First-principles data

[r²SCAN+rVV10] free-standing (011) slab of monoclinic (P21/c) ZrO₂ with 6 cation layers, uncovered surfaces (remark: not checked against measurements): surface energy σ (mean of both faces) = 1.79 J m⁻², ΔE vs. bulk monoclinic (P21/c) = 708.4 meV per cation, absolute electrostatic potential energy difference between the vacuum regions on either side of the slab = 0.00 eV
[PBEsol on r²SCAN+rVV10 geometries] free-standing (100) slab of tetragonal (P42/nmc) HfO₂ with 8 cation layers, Miller indices referred to a 3.6 × 3.6 × 5.2 Å cell, 1 H₂O adsorbed per 37 Å² surface cell on each side (remark: the same calculation in r2SCAN+rVV10 missed its lab check; it may have no barrier to the lower form; only metastable): surface energy σ (mean of both faces, relative to the crystal and free H2O at 0 K) = 0.66 J m⁻²
[r²SCAN+rVV10] free-standing (1̄11) slab of monoclinic (P21/c) Hf₀.₅Zr₀.₅O₂ with 2 cation layers, alternating Hf and Zr planes, 4 O per surface per 44 Å² cell replaced by 2 F each (remark: not checked against measurements; it may have no barrier to the lower form; only metastable): surface energy σ (mean of both faces, relative to the crystal and free HF and H2O at 0 K) = -0.97 J m⁻², energy above the monoclinic bulk (space group P21/c), with HF and H₂O referenced to the free molecules at 0 K = -665.2 meV per cation, energy of the exchange reaction between the bare film and HF, evolving H₂O, per O replaced by 2 F (negative if exothermic) = -1.615 eV, excess energy over the most stable geometry identified for the same slab = 5 meV per cation, absolute electrostatic potential energy difference between the vacuum regions on either side of the slab = 0.55 eV, change in ionization potential relative to the bare film (from the bulk VBM, averaged over both surfaces) = 2.93 eV
[r²SCAN+rVV10] cubic MgO (110) slab model (rock salt, Fm-3m, 10 cation layers, no substrate), 2×2 cell, with 1 × (3 O replaced by 2 N) on each face per 50 Å² cell (remark: not checked against measurements): surface energy σ (mean of both faces, relative to the crystal and free NH3 and H2O at 0 K) = 5.32 J m⁻², energy relative to the bulk rock salt (Fm-3m) phase and free NH3 and H2O at 0 K = 822.6 meV per cation, energy to replace 3 O of the bare film with 2 N, using NH₃ and producing H₂O (negative if favored) = 8.084 eV, absolute electrostatic potential energy difference between the vacuum regions on either side of the slab = 0.01 eV, change in ionization potential relative to the bare film (from the bulk VBM, averaged over both surfaces) = -0.13 eV